compound	case	theory	remark	energy of adsorption, negative when adsorption is favorable [eV]
W(NtBu)2(NMe2)2 adsorbed on α-quartz SiO2(0001) with 9.7 geminal silanols per nm²	undissociated, 0.70 molecules/nm²	RPBE-D3//r2SCAN+rVV10	the same calculation in r2SCAN+rVV10 missed its lab check; at best metastable, as a reacted form is lower in r2SCAN+rVV10	-0.78
SiHCl3 on clean Si(100)-p(2×2) with buckled dimers	undissociated, 0.85 molecules/nm²	HSE06-D3//r2SCAN+rVV10	the same calculation in r2SCAN+rVV10 missed its lab check; at best metastable, as a reacted form is lower in r2SCAN+rVV10	-0.61
SiH4 on hydroxylated monoclinic HfO2(-111) with 2.3 terminal and 2.3 bridging OH per nm²	undissociated, 0.76 molecules/nm²	r2SCAN+rVV10	not checked against measurements	-0.57